Computed values

## Na3Ba3As2Bi (space group P-62m, No. 189), at a pressure of 3 GPa
GW (G0W0 from HSE06) results
theoretical minimum vertical band gap: 1.677 eV

## Ca2PdGa3 (space group Fmmm, No. 69)
vdW-DF-C09 results
density of states within about 0.4 eV of the Fermi energy: 0.504 states/eV per atom